DFT results

1. the reaction Ru(C2H5)Cp(CO)2* + H* → Ru(C2H5)(CO)2* + CpH* on Ru(10-15) precovered with 11.8 H per nm², 1.69 nm² cell: RPBE//rev-vdW-DF2 (remark: only an estimate, as no saddle converged; it binds differently on the clean surface; the clean surface's cell may differ in width; the clean surface's value is doubtful) energy of the transition state less that on the clean surface, both relative to the gas 2.72 eV
2. Langmuir–Hinshelwood step Si₂H₆* + Br* → SiH₃SiH₂* + HBr* on Br-precovered (7.4 Br per nm²), Si-terminated Mo₃Si(110), slab area 1.35 × 10⁻¹⁴ cm² per cell: optB88-vdW//rev-vdW-DF2 (remark: the same calculation in rev-vdW-DF2 missed its lab check on clean surfaces' barriers; the layer rearranges into a higher form than its reference, and a lower one may exist; the barrier may be too low, as DFT didn't follow the whole path; it binds differently on the clean surface) energy of the transition state less that on the clean surface, both relative to the gas 2.71 eV
3. *H₂O₂ → *OOH + *H on CH₂CHCH₂*-precovered Ir(111), 2.9 CH₂CHCH₂* nm⁻², slab area 1.03 × 10⁻¹⁴ cm² per cell: r2SCAN+rVV10//rev-vdW-DF2 (remark: the same calculation in rev-vdW-DF2 missed its lab check on clean surfaces' barriers; it binds differently on the clean surface) energy of the transition state less that on the clean surface, both relative to the gas -0.02 eV
4. reaction Mo(CH2CHCH2)Cp(CO)2* → Mo(cyclo[CCHCHCHCH])(CH2CHCH2)(CO)2* + H* on Mo(321) precovered with 10.8 O per nm², slab area 1.67 × 10⁻¹⁴ cm² per cell: r2SCAN+rVV10//rev-vdW-DF2 (remark: the same calculation in rev-vdW-DF2 missed its lab check on clean surfaces' barriers; the barrier may be far too high, as the path may not begin at the reactant's lowest pose; the clean surface was searched harder than the layer; it binds differently on the clean surface) energy of the transition state less that on the clean surface, both relative to the gas 5.21 eV
5. the reaction Si2H6* → 2 SiH3* on Ni-terminated δ-Ni2Si(100) (axes b < a < c) precovered with 13.4 Si per nm², 1.05 nm² cell: r2SCAN+rVV10//rev-vdW-DF2 (remark: the same calculation in rev-vdW-DF2 missed its lab check on clean surfaces' barriers; the clean surface was searched harder than the layer; it binds differently on the clean surface) energy of the transition state less that on the clean surface, both relative to the gas 3.32 eV
6. reaction Al(CH3)2Cl* → Al(CH3)Cl* + CH3* on Al-terminated RuAl(100) precovered with 1.9 chd per nm², 1.61 nm² cell, chd: 1,3-cyclohexadiene: r2SCAN+rVV10//rev-vdW-DF2 (remark: the same calculation in rev-vdW-DF2 missed its lab check on clean surfaces' barriers; the clean surface's cell may differ in width) energy of the transition state less that on the clean surface, both relative to the gas -0.13 eV
7. the reaction Rh(CH2CHCH2)3* + O* → Rh(CH2CHCH2)2* + CH2CH(CH2)O* on Rh(211) precovered with 7.9 O per nm², 1.78 nm² cell: optB88-vdW//rev-vdW-DF2 (remark: the same calculation in rev-vdW-DF2 missed its lab check on clean surfaces' barriers; the barrier may be far too high, as the path may not begin at the reactant's lowest pose; the surface itself rearranges; the layer rearranges into a higher form than its reference, and a lower one may exist; only an estimate, as no saddle converged; it binds differently on the clean surface; the clean surface's cell may differ in width; the clean surface's value is doubtful) energy of the transition state less that on the clean surface, both relative to the gas 4.16 eV
8. reaction TiCpCl3* → TiCpCl2* + Cl* on Si-terminated C54-TiSi2(111) precovered with 7.3 CH3 per nm², slab area 1.36 × 10⁻¹⁴ cm² per cell: RPBE//rev-vdW-DF2 (remark: the barrier may be too high, as the path starts above the reactants' lowest state; the surface itself rearranges; counts from the reactant's rearranged layer; the top may be too high, as its layer is in a higher form than the reactant's; may include a further rebuilding of the surface; it binds differently on the clean surface) energy of the transition state less that on the clean surface, both relative to the gas 0.96 eV
9. MoO₂Cl₂* → MoOCl₂* + O* step on Si-terminated t-MoSi₂(112) at a N(CH₃)₂ precoverage of 4.0 nm⁻², slab area 1.24 × 10⁻¹⁴ cm² per cell: r2SCAN+rVV10//rev-vdW-DF2 (remark: the same calculation in rev-vdW-DF2 missed its lab check on clean surfaces' barriers; the surface itself rearranges) energy of the transition state less that on the clean surface, both relative to the gas 0.07 eV
10. elementary step Si₃H₈* → SiH₃SiH₂SiH₂* + H* on the Cp-precovered (4.0 per nm²) Si-terminated CoSi₂(111) surface, slab area 1.49 × 10⁻¹⁴ cm² per cell: r2SCAN+rVV10//rev-vdW-DF2 (remark: the same calculation in rev-vdW-DF2 missed its lab check on clean surfaces' barriers; the layer has a lower arrangement that the search missed; the clean surface's cell may differ in width; the clean surface's value is doubtful) energy of the transition state less that on the clean surface, both relative to the gas 0.93 eV
11. reaction Al(CH₃)₃* → Al(CH₃)₂* + CH₃* on Al/Ir-terminated IrAl(110) precovered with 9.8 F per nm², slab area 1.02 × 10⁻¹⁴ cm² per cell: rev-vdW-DF2 (remark: this method missed its lab check on clean surfaces' barriers; the layer has a lower arrangement that the search missed; the surface itself rearranges; the layer rearranges into a higher form than its reference, and a lower one may exist; the search may have missed a lower arrangement of the layer; may include a further rebuilding of the surface; the clean surface was searched harder than the layer; an earlier saddle may be higher; the clean surface's value is doubtful; it binds differently on the clean surface) energy of the transition state less that on the clean surface, both relative to the gas -0.60 eV
12. TaI₅* → TaI₄* + I* over Al-terminated Al₃Ta(110) in the presence of 3.6 CH₃CH(CH₂)CH₃ per nm², slab area 1.4 × 10⁻¹⁴ cm² per cell: optB88-vdW//rev-vdW-DF2 (remark: the same calculation in rev-vdW-DF2 missed its lab check on clean surfaces' barriers; the layer rearranges into a higher form than its reference, and a lower one may exist; it binds differently on the clean surface) energy of the transition state less that on the clean surface, both relative to the gas 1.67 eV
13. reaction AlH3(N(CH3)3)* → AlH2(N(CH3)3)* + H* on Al/Ni-terminated NiAl(110) precovered with 3.0 Me-amd per nm², 1.64 nm² cell, Me-amd: N,N'-dimethylacetamidinate: r2SCAN+rVV10//rev-vdW-DF2 (remark: the same calculation in rev-vdW-DF2 missed its lab check on clean surfaces' barriers; getting through the layer probably has a higher barrier; it binds differently on the clean surface; the clean surface's cell may differ in width; the top lies below the separated reactants or products) energy of the transition state less that on the clean surface, both relative to the gas 1.39 eV
14. Si₂Cl₆* → 2 SiCl₃* on Ni-precovered, Si-terminated NiSi₂(111) (15.6 Ni nm⁻²), slab area 1.15 × 10⁻¹⁴ cm² per cell: optB88-vdW//rev-vdW-DF2 (remark: the same calculation in rev-vdW-DF2 missed its lab check on clean surfaces' barriers; only an estimate, as no saddle converged; it binds differently on the clean surface; the clean surface's value is doubtful; further bonds break past the saddle) energy of the transition state less that on the clean surface, both relative to the gas -1.22 eV
15. the reaction ScCp2Cl* → ScCp2* + Cl* on Al/Sc-terminated Al3Sc(111) precovered with 3.4 CH3CH(CH2)CH3 per nm², 2.03 nm² cell: RPBE//rev-vdW-DF2 (remark: the barrier may be too high, as the path starts above the reactants' lowest state; it binds differently on the clean surface) energy of the transition state less that on the clean surface, both relative to the gas 3.10 eV
16. Ti(CH₃)Cl₃* dissociation to TiCl₃* and CH₃* on the Al-terminated Al₃Ti(110) surface at a precoverage of 10.7 C nm⁻², slab area 1.4 × 10⁻¹⁴ cm² per cell: optB88-vdW//rev-vdW-DF2 (remark: the same calculation in rev-vdW-DF2 missed its lab check on clean surfaces' barriers; the layer has a lower arrangement that the search missed; the surface itself rearranges; counts from the reactant's rearranged layer; the top may be too high, as its layer is in a higher form than the reactant's; may include a further rebuilding of the surface; the clean surface was searched harder than the layer) energy of the transition state less that on the clean surface, both relative to the gas -1.81 eV